{"compound": "CaMg₂Au₂Al₂", "space_group": "No. 166", "method": "DFT-r2SCAN", "average partial charge on calcium by Bader partitioning [e]": 1.42, "average partial charge on magnesium by Bader partitioning [e]": 1.53, "average partial charge on gold by Bader partitioning [e]": -3.38, "average partial charge on aluminum by Bader partitioning [e]": 1.13}
{"compound": "Nd₄PdO₇", "space_group": "No. 2", "method": "DFT-r2SCAN", "average partial charge on neodymium by Bader partitioning [e]": 2.17, "average partial charge on palladium by Bader partitioning [e]": 0.72, "average partial charge on oxygen by Bader partitioning [e]": -1.34}
{"compound": "Pd₂Ag₅", "space_group": "No. 15", "method": "DFT-r2SCAN", "average partial charge on palladium by Bader partitioning [e]": -0.19, "average partial charge on silver by Bader partitioning [e]": 0.07}
{"compound": "LaRhCuZn", "space_group": "R3m", "method": "DFT-r2SCAN", "average partial charge on lanthanum by Bader partitioning [e]": 1.45, "average partial charge on rhodium by Bader partitioning [e]": -1.09, "average partial charge on copper by Bader partitioning [e]": -0.41, "average partial charge on zinc by Bader partitioning [e]": 0.05}
{"compound": "TlUCl6", "space_group": "C2/m", "method": "r²SCAN+U", "average partial charge on thallium by Bader partitioning [e]": 0.84, "average partial charge on uranium by Bader partitioning [e]": 2.53, "average partial charge on chlorine by Bader partitioning [e]": -0.56}
{"compound": "Nd3Ga", "space_group": "Pm-3m", "method": "DFT-r2SCAN", "average partial charge on neodymium by Bader partitioning [e]": 0.58, "average partial charge on gallium by Bader partitioning [e]": -1.75}
{"compound": "La₂RuAu", "space_group": "No. 123", "method": "DFT-r2SCAN", "average partial charge on lanthanum by Bader partitioning [e]": 1.32, "average partial charge on ruthenium by Bader partitioning [e]": -1.45, "average partial charge on gold by Bader partitioning [e]": -1.18}
{"compound": "TaS₅", "space_group": "No. 11", "method": "r²SCAN+rVV10", "average partial charge on tantalum by Bader partitioning [e]": 2.06, "average partial charge on sulfur by Bader partitioning [e]": -0.41}
{"compound": "La₄CoSn₂", "space_group": "No. 11", "method": "DFT-r2SCAN", "average partial charge on lanthanum by Bader partitioning [e]": 1.16, "average partial charge on cobalt by Bader partitioning [e]": -1.22, "average partial charge on tin by Bader partitioning [e]": -1.70}
{"compound": "YScCS", "space_group": "No. 160", "method": "DFT-r2SCAN", "average partial charge on yttrium by Bader partitioning [e]": 1.85, "average partial charge on scandium by Bader partitioning [e]": 1.79, "average partial charge on carbon by Bader partitioning [e]": -2.21, "average partial charge on sulfur by Bader partitioning [e]": -1.43}
{"compound": "ZnInCrS4", "space_group": "Imma", "method": "DFT-r2SCAN", "average partial charge on zinc by Bader partitioning [e]": 0.99, "average partial charge on indium by Bader partitioning [e]": 1.47, "average partial charge on chromium by Bader partitioning [e]": 1.44, "average partial charge on sulfur by Bader partitioning [e]": -0.98}
{"compound": "Cs₂AuI₆Br", "space_group": "No. 139", "method": "r²SCAN+rVV10", "average partial charge on cesium by Bader partitioning [e]": 0.86, "average partial charge on gold by Bader partitioning [e]": 0.09, "average partial charge on iodine by Bader partitioning [e]": -0.27, "average partial charge on bromine by Bader partitioning [e]": -0.18}